Compound	System	Theory	Remark	Result
yttrium-doped AlN, rocksalt phase, doping level 16.7% of cation sites	σ = 0, single SQS configuration, Al40Y8N48	r2SCAN+rVV10	-	effective coordination number of Al 5.5; mean bond length of Al 2.050 Å; effective coordination number of Y 5.8; mean bond length of Y 2.259 Å; effective coordination number of N 5.4; mean bond length of N 2.073 Å
polar Pca2₁ HfO2 with cation-site Al and anion-site F fractions of 6.25% and 3.12% respectively	σ = 0, single SQS configuration, Hf30Al2O62F2	r2SCAN+rVV10	-	effective coordination number of Al 5.1; mean bond length of Al 1.914 Å; effective coordination number of Hf 6.6; mean bond length of Hf 2.124 Å; effective coordination number of O 3.3; mean bond length of O 2.109 Å
Al0.67Sc0.33N:Mg,Hf (8.33 and 8.33 cat%, respectively), layered hexagonal structure with the layers fixed flat	σ = 0, single SQS configuration, Al24Sc16Hf4Mg4N48	r2SCAN+rVV10	-	effective coordination number of Al 4.4; mean bond length of Al 1.980 Å; effective coordination number of Sc 4.8; mean bond length of Sc 2.122 Å; effective coordination number of Hf 4.9; mean bond length of Hf 2.098 Å
tetragonal (P42/nmc) Hf0.5Zr0.5O2 with Al on 6.25% of the cation sites, Gd on 6.25% of the cation sites and compensating vacancies on 3.12% of the O sites	stress-free, one quasi-random Hf14Zr14Al2Gd2O62 cell	r2SCAN+rVV10	the tetragonal cell is distorted, and is tetragonal only on average	effective coordination number of Al 4.3; mean bond length of Al 1.829 Å; effective coordination number of Hf 6.7; mean bond length of Hf 2.133 Å; effective coordination number of Zr 6.5; mean bond length of Zr 2.142 Å
Ca-doped wurtzite Al0.67Sc0.33N with 12.5% cation substitution and compensating N vacancies on 4.17% of N sites	σ = 0, single SQS configuration, Al26Sc16Ca6N46	r2SCAN+rVV10	-	effective coordination number of Al 3.8; mean bond length of Al 1.903 Å; effective coordination number of Sc 4.1; mean bond length of Sc 2.104 Å; effective coordination number of Ca 3.6; mean bond length of Ca 2.303 Å
rock salt Al0.75Sc0.25N with Ti on 12.5% of the cation sites and compensating vacancies on 4.17% of the cation sites	stress-free, one quasi-random Al28Sc12Ti6N48 cell	r2SCAN+rVV10	-	effective coordination number of Al 5.8; mean bond length of Al 2.053 Å; effective coordination number of Sc 5.9; mean bond length of Sc 2.162 Å; effective coordination number of Ti 5.6; mean bond length of Ti 2.059 Å
layered hexagonal Ga0.75Sc0.25N doped with 50 cat% Al, held flat	σ = 0, single SQS configuration, Al24Sc12Ga12N48	r2SCAN+rVV10	-	effective coordination number of Al 4.5; mean bond length of Al 1.963 Å; effective coordination number of Ga 4.4; mean bond length of Ga 2.005 Å; effective coordination number of Sc 4.8; mean bond length of Sc 2.112 Å
Ga-substituted AlN in the zinc blende structure, with a Ga cation site fraction of 50%	σ = 0, single SQS configuration, Al24Ga24N48	r2SCAN+rVV10	-	effective coordination number of Al 4.0; mean bond length of Al 1.890 Å; effective coordination number of Ga 4.0; mean bond length of Ga 1.944 Å; effective coordination number of N 4.0; mean bond length of N 1.915 Å
Be-doped wurtzite Al0.75Sc0.25N with 6.25% cation substitution and compensating N vacancies on 2.08% of N sites	σ = 0, single SQS configuration, Al33Sc12Be3N47	r2SCAN+rVV10	-	effective coordination number of Al 3.9; mean bond length of Al 1.895 Å; effective coordination number of Sc 4.0; mean bond length of Sc 2.074 Å; effective coordination number of Be 3.0; mean bond length of Be 1.726 Å
layered hexagonal (held flat) AlN with Yb on 16.7% of the cation sites	stress-free, one quasi-random Al40Yb8N48 cell	r2SCAN+rVV10	-	effective coordination number of Al 4.4; mean bond length of Al 1.961 Å; effective coordination number of Yb 4.9; mean bond length of Yb 2.182 Å; effective coordination number of N 4.3; mean bond length of N 1.983 Å
layered hexagonal AlN doped with 4.17 cat% Cr, held flat	σ = 0, single SQS configuration, Al46Cr2N48	r2SCAN+rVV10	-	effective coordination number of Al 4.7; mean bond length of Al 1.947 Å; effective coordination number of Cr 4.9; mean bond length of Cr 2.009 Å; effective coordination number of N 4.7; mean bond length of N 1.949 Å
wurtzite AlN doped with 33.3% In on the cation sites	(0001) film, -3% biaxial strain, one Al32In16N48 SQS	r2SCAN+rVV10	-	effective coordination number of Al 4.0; mean bond length of Al 1.881 Å; effective coordination number of In 4.0; mean bond length of In 2.101 Å; effective coordination number of N 3.7; mean bond length of N 1.923 Å
magnesium and tantalum co-doped AlN, rocksalt phase, at 25% and 12.5% of the cation sites, respectively	σ = 0, single SQS configuration, Al30Mg12Ta6N48	r2SCAN+rVV10	-	effective coordination number of Al 5.7; mean bond length of Al 2.047 Å; effective coordination number of Ta 5.7; mean bond length of Ta 2.066 Å; effective coordination number of Mg 5.9; mean bond length of Mg 2.140 Å
layered hexagonal (held flat) AlN with B on 16.7% of the cation sites	clamped to the wurtzite phase's (0001) plane at -3% biaxial strain, one quasi-random Al40B8N48 cell	r2SCAN+rVV10	-	effective coordination number of Al 3.4; mean bond length of Al 1.802 Å; effective coordination number of B 3.0; mean bond length of B 1.460 Å; effective coordination number of N 2.8; mean bond length of N 1.686 Å
wurtzite Al0.67Sc0.33N doped with 16.7% B on the cation sites	(0001) film, -2% biaxial strain, one Al24Sc16B8N48 SQS	r2SCAN+rVV10	-	effective coordination number of Al 4.0; mean bond length of Al 1.884 Å; effective coordination number of Sc 4.0; mean bond length of Sc 2.074 Å; effective coordination number of B 3.2; mean bond length of B 1.533 Å
wurtzite AlN with B on 4.17% of the cation sites and La on 4.17% of the cation sites	stress-free, one quasi-random Al44B2La2N48 cell	r2SCAN+rVV10	-	effective coordination number of Al 4.0; mean bond length of Al 1.894 Å; effective coordination number of B 3.9; mean bond length of B 1.666 Å; effective coordination number of La 4.0; mean bond length of La 2.286 Å